Mg-Sc-Ga compound MgScGa6 (space group P4/mmm, #123); PET-OMat-S (machine-learned potential) (remark: without LO-TO splitting); ω_max(Γ): 214 cm-1
Ta-Ti-Pt compound TaTi5Pt2 (space group P-4m2, #115); vdW-DF-cx; calculated band-gap energy: 0.00 eV
Nb-Mo-W compound Nb12MoW3 (space group I4/mmm, #139), ε_biax = +0.5% in the (001) plane; MACE-MPA-0 (machine-learned potential); mean atomic volume: 17.7 Å^3/atom
tantalum telluride Ta6Te (space group C2/c, #15); DFT (PBEsol); mean atomic volume: 19.2 Å^3/atom
CsSbSeTe (space group R3m, #160); DFT (PBEsol); mean atomic volume: 34.8 Å^3/atom
CrGa12 (space group Im-3); HSE12s; D(E) averaged from about 0.4 eV below to about 0.4 eV above EF: 0.282 states/eV per atom
niobium antimonide Nb3Sb2 (space group R-3m, #166); DFT-LDA; D(E) averaged from about 0.2 eV below to about 0.2 eV above EF: 0.692 states/eV per atom
TiAl3-type Pt3V, FM spin arrangement; PBEsol+SOC; D(E) averaged from about 0.4 eV below to about 0.4 eV above EF: 0.955 states/eV per atom; maximum local spin moment: 0.482 μB; maximum absolute m_orb over all atomic sites: 0.049 μB [measured: Pt3V (phase not stated): ordered moment = 1 μB (for V, 1.7 K, atomically ordered)]